First-principles data

At the r2SCAN+rVV10 level, LiInAl2Cl8 in P-3m1 shows a ΔHf of -1.73 eV per atom.
At the r2SCAN+rVV10 level, Bi2AuY in I4/mmm, #139 shows a 6p-projected electron count per Bi site in the occupied bands of 3.4 and a centroid of the occupied Bi 6p PDOS (EF = 0) of -3.02 eV.
According to r2SCAN+rVV10, C12H14Cl2N2OS in P-1, #2 has a B/G of 2.21, a longitudinal sound velocity of 3.47 km/s, a transverse speed of sound of 1.84 km/s, an average acoustic velocity of 2.06 km/s, a ΘD of 279 K and a minimum lattice thermal conductivity κ_min of 0.83 W/mK.
At the r2SCAN meta-GGA level, TmHoNa2S4 in P2/m, #10 shows a ΔHf of -2.15 eV per atom.